We ran PBEsol on ZnAu3Y2 [R-3m, #166] (remark: without LO-TO splitting) and found that its highest zone-center phonon is 208 cm⁻¹.

When Si3C [P-3m1] (+3% uniaxial strain along [11-20], other dimensions held) is calculated with HSE06 (remark: without LO-TO splitting), the highest zone-center phonon is 769 cm⁻¹.

When In2CdCo6Sc3 [C2/m, #12] is calculated with PBEsol (remark: without LO-TO splitting), the highest zone-center phonon is 268 cm⁻¹.

When Ir2HfMg [Fm-3m, #225] is calculated with HSE06 (remark: without LO-TO splitting), the highest zone-center phonon is 315 cm⁻¹.